First-principles data

SevenNet-l3i5+D3(BJ) (machine-learned potential) predicts that trigonal Pb2BrI3 [P3m1, trigonal] has a compression modulus of 13 GPa.

PBEsol gives tetragonal AlFeLa2O6 [P4/mmm, tetragonal] (under 20 GPa) a N(E) within ~0.2 eV of EF of 0.232 states/eV per atom and a spin polarisation of the electronic states near the Fermi level of -57.47 %.

MACE-MPA-0 (machine-learned potential) gives hexagonal HfSrSi3O9 [P-6c2, hexagonal] a compression modulus of 103 GPa.

optB86b-vdW predicts that zincblende SiGe (-2% uniaxial deformation along [111]) (remark: doubtful: the k-points may have missed a band edge, or a crossing of bands) has a CBM effective mass of 0.28 m_0.